Calculations on a Zn atom (bonded to 5 O; 2.73 Å from the defect) at an O vacancy holding one H (charge +1; as H on metal; the missing O was bonded to 1 In and 2 Ga; nearest metals Ga at 1.9 Å, Ga at 2.1 Å, In at 2.3 Å, Zn at 2.8 Å and Zn at 3.1 Å) in amorphous InGaZnO$_{4}$ (a-InGaZnO$_{4}$) with r2SCAN (remark: such values missed their lab check; a learned potential made the glass; includes a lasting rearrangement of the glass) yield a quadrupole coupling C_Q of ⁶⁷Zn of 13.6 MHz and a field-gradient asymmetry η of 0.72.

Calculations on a Hf atom (in C9H17HfN2; bonded to 2 N and 5 C, and to 2 Si of the surface) of the adsorbed product of the step HfCp(NMe2)3 → Hf(C5H5)(NMe2)2* + NMe2* on p(2×2) asymmetric-dimer reconstruction of clean Si(100) (coverage 0.85 × 10¹⁴ cm⁻²) with HSE06 ΔSCF on r2SCAN+rVV10 geometries (remark: not checked against measurements; the product may have lower forms; less sure, as electrons probably drifted into a level that the hole pulls down; less sure for a transition metal in a compound) yield a core-level Hf 4f7/2 binding-energy shift (relative to Hf bonded to 3 N and 5 C in gaseous HfCp(NMe2)3) of 0.63 eV.

Calculations on the gas-phase reaction BMe3 + HF → BMe2F + CH4 with transition-state theory on PBE0-D3(BJ) (remark: not checked against measurements; the barrier from the reactants' complex may be much higher) yield a log10 of the rate per molecule in s⁻¹ under 100 Pa of the co-reactant (200 °C) of -5.0, a log10 of the rate per molecule in s⁻¹ under 100 Pa of the co-reactant (300 °C) of -3.6 and a log10 of the rate per molecule in s⁻¹ under 100 Pa of the co-reactant (400 °C) of -2.6.

With binary-encounter-Bethe (BEB) theory on Hartree-Fock orbitals with an ωB97M-V threshold, we obtain for gaseous HfClBr3 (name: tribromochlorohafnium) (remark: not checked against measurements; Hartree-Fock's electronic state may differ from DFT's) a peak total electron-impact ionization cross section of 17.5 Å² and an electron energy at the peak of the ionization cross section of 66 eV.

Calculations on a surface O atom (bonded to H and Si, and to Al of the adsorbate; 0.1 Å below the adsorbate-free surface's top heavy atom) beside the adsorbed product of the step O-AlMe2* + NH3 → O-AlMe(NH2)* + CH4 (earlier: AlMe3 monomer binds at O-H and loses Me as CH4) on (101)-oriented α-cristobalite SiO$_{2}$ with a single-silanol surface concentration of 4.9 × 10¹⁴ cm⁻² (coverage 0.61 × 10¹⁴ cm⁻²) with r2SCAN+rVV10 (remark: the product may have lower forms) yield a bond length O-H of 0.97 Å, a bond length O-Si of 1.69 Å and a bond length O-Al (to the adsorbate) of 1.98 Å.

Calculations on a free-standing (101) film of 8 cation layers cut from polar orthorhombic (Pca21) Hf0.5Zr0.5O2 (polar axis c, Hf and Zr in alternate planes, with 1 × (O replaced by NH) on each face per 37 Å² cell) with r2SCAN+rVV10 (remark: not checked against measurements) yield a change from the bulk in the spacing between cation layers 1 and 2 (counted from the polarization's positive face) of -24.6 %, a change from the bulk in the spacing between cation layers 2 and 3 (counted from the polarization's positive face) of 11.6 %, a change from the bulk in the spacing between cation layers 3 and 4 (counted from the polarization's positive face) of -3.9 %, a change from the bulk in the spacing between cation layers 4 and 5 (counted from the polarization's positive face) of 1.7 %, a change from the bulk in the spacing between cation layers 5 and 6 (counted from the polarization's positive face) of 1.7 % and a change from the bulk in the spacing between cation layers 6 and 7 (counted from the polarization's positive face) of 5.0 %.

With transition-state theory on ωB97M(2)//PBE0-D3(BJ), we obtain for the gas-phase reaction CoHCl → Co + HCl (remark: not checked against measurements) a log10 of the high-pressure rate constant in s⁻¹ (200 °C) of -11.0, a log10 of the high-pressure rate constant in s⁻¹ (300 °C) of -6.7 and a log10 of the high-pressure rate constant in s⁻¹ (400 °C) of -3.7.

With harmonic transition-state theory on optB88-vdW//rev-vdW-DF2, we obtain for the elementary step TiF$_{2}$* + * → TiF* + F* on C54-TiSi$_{2}$(111) with Si termination (remark: the same calculation in rev-vdW-DF2 missed its lab check on barriers) a log10 of the forward rate constant in s⁻¹ (200 °C) of 8.5, a log10 of the forward rate constant in s⁻¹ (300 °C) of 9.1, a log10 of the forward rate constant in s⁻¹ (400 °C) of 9.6 and a log10 of the backward rate constant in s⁻¹ (300 °C, per site at unit coverages) of 9.6.

With rev-vdW-DF2, we obtain for atomic C adsorbate on the NiSi$_{2}$(111) surface with Si termination a net Bader charge on the adsorbate of -1.91 e, a work function change on adsorption (one adsorbate per 1.15 nm²) of 0.16 eV and a highest harmonic wavenumber of the adsorbate of 504 cm-1.

With ωB97M-V/SMD//B3LYP-D4, we obtain for the third transition state in the aqueous cleavage of the Si-Ge bond of SiH2(OH)-GeH3 (a cluster model of SiGe) by F⁻ (3 further explicit waters, etchant at 1 mol/L, associative path; at this point: H transfer) an intrinsic atomic orbital charge on the central Si of 1.43 e and an intrinsic atomic orbital charge on the leaving Ge of -0.13 e.

With unimolecular rate theory on ωB97M(2)//PBE0-D3(BJ), we obtain for gaseous N2O (p = 10 Pa, p(N$_{2}$) = 100 Pa) (remark: the same calculation in ωB97M-V missed its lab check on main-group rates; the fastest channel needs a change of spin, so may be far slower) a log10 of an upper bound on the total one-step unimolecular decomposition rate in s⁻¹ (100 °C) of -13.2, a log10 of an upper bound on the total one-step unimolecular decomposition rate in s⁻¹ (200 °C) of -8.5, a log10 of an upper bound on the total one-step unimolecular decomposition rate in s⁻¹ (300 °C) of -5.5, a log10 of an upper bound on the total one-step unimolecular decomposition rate in s⁻¹ (400 °C) of -3.4 and a temperature at which an upper bound on the total one-step unimolecular decomposition rate reaches 0.01 s⁻¹ of 485 °C.

Calculations on the reaction Ti(NH3)Cl3* → TiCl3* + NH3* on N/Ti-terminated TiN(100) with harmonic transition-state theory on RPBE//rev-vdW-DF2 yield a log10 of the forward rate constant in s⁻¹ (200 °C) of 9.0, a log10 of the forward rate constant in s⁻¹ (300 °C) of 9.9 and a log10 of the forward rate constant in s⁻¹ (400 °C) of 10.6.

With harmonic transition-state theory on RPBE//rev-vdW-DF2, we obtain for the reaction AlH3(N(CH3)3)* → AlH3* + N(CH3)3* on Al/Ni-terminated NiAl(110) precovered with 6.4 Cl per nm² (0.94 nm² cell) (remark: the layer rearranges into a higher form than its reference, and a lower one may exist; the search may have missed a lower arrangement of the layer; only an estimate, as no saddle converged; may be too fast, as any rise to the separated fragments isn't counted) a log10 of the forward rate constant in s⁻¹ (200 °C) of 3.2, a log10 of the forward rate constant in s⁻¹ (300 °C) of 5.3 and a log10 of the forward rate constant in s⁻¹ (400 °C) of 6.8.

With transition-state theory on r2SCAN+rVV10, we obtain for aniline adsorbed on W(110) with a (2×1) overlayer of 0.5 ML O in threefold hollow sites (surface cell area 1.13 nm², p = 10 Pa) (remark: not checked against measurements) a log10 of the equilibrium fractional coverage by the intact molecule, ignoring reactions (250 °C) of -1.8.

With CCSD(T)//ωB97X-D3(BJ), we obtain for gaseous GaFBr2 (name: dibromofluorogallium) a vertical ionization energy of 11.34 eV.

With PBEsol, we obtain for perovskite SrTiO$_{3}$ with 1 Ga and 1 Ta both substituting for Ti per 8 formula units (lowest arrangement found, stress-free, space group R3, pseudocubic axes a ≤ b ≤ c) (remark: not checked against measurements; functionals disagree on whether it's polar; omits the quantum motion that keeps real SrTiO3 non-polar; includes local shifts around the defects) a mean polar displacement of Ti along a of 0.041 Å, a mean polar displacement of Ti along b of 0.041 Å and a mean polar displacement of Ti along c of 0.041 Å.